- In4Ga3P6Sb (R3m): HSE06 hybrid DFT formation energy -0.33 eV/atom
- PtTe₆V₂ (C2/m): rev-vdW-DF2 formation energy -0.33 eV/atom
- CuSnSiP3 (Cm): r2SCAN meta-GGA formation energy -0.13 eV/atom
- AlNaSe₄Ti (I4̄): optB88-vdW formation energy -1.07 eV/atom
- CuMg₂ (Fm3̄m): DFT (PBEsol) formation energy 0.10 eV/atom; vs observed: CuMg2 (orthorhombic, Fddd): formation enthalpy = -29.5 kJ/mol (298 K)
- RuYF6 (R-3m): WC (remark: doubtful: it includes the strain energy of another functional's geometry) formation energy -2.68 eV/atom
- ordered Hg₀.₂₅Zn₀.₇₅S₀.₅Se₀.₅ (Pmm2): PET-MAD-S 1.6 (machine-learned potential) formation energy -0.75 eV/atom
- GePb₂Se₄ (P2₁/m): DFT (PBEsol) formation energy -0.37 eV/atom
- Co₅Ru (Cmmm): DFT (PBEsol) formation energy 0.13 eV/atom
- Be₂S₅Zn₃ (R3m): PET-MAD-S 1.6+D3(BJ) (machine-learned potential) formation energy -1.11 eV/atom
- Ga₃Sn₅ (Pmmm): DFT-LDA formation energy 0.05 eV/atom
- Ba₃Bi₂Li₂NaSb (Cm): DFT (PBEsol) formation energy -0.85 eV/atom
- Fe5Co6Ga (Cmmm): r2SCAN meta-GGA formation energy -0.25 eV/atom
- C₃HfNbW (P3m1): HSE06 hybrid DFT (remark: doubtful: it includes the strain energy of another functional's geometry) formation energy -0.55 eV/atom
- Bi₄ScSe₇ (P3̄m1): rVV10 formation energy -0.57 eV/atom
- CuNb₂Se₆ (C2/m): r²SCAN+rVV10 formation energy -0.70 eV/atom
- SmCr2Si2 (I4/mmm): DFT (PBEsol) formation energy -0.34 eV/atom
- ordered AlAs₀.₂Sb₀.₈ (I4̄): r2SCAN meta-GGA formation energy -0.32 eV/atom
- AsCuNpO (P4/nmm): rMS-RPBEl (remark: doubtful: it includes the strain energy of another functional's geometry) formation energy -1.26 eV/atom
- Cu₇LuO₁₂ (Im3̄): r2SCAN meta-GGA formation energy -1.02 eV/atom
- wurtzite-stannite Ag₂HgSe₄Sn: r2SCAN meta-GGA formation energy -0.29 eV/atom
- As₂LaNa₃ (P3̄m1): r2SCAN meta-GGA formation energy -0.94 eV/atom
- Al₃As₃B₅P₅ (P3m1): DFT-LDA formation energy -0.12 eV/atom
- Ge₂MnO₅ (P1̄): DFT (PBEsol) (remark: not the ground state) formation energy -1.65 eV/atom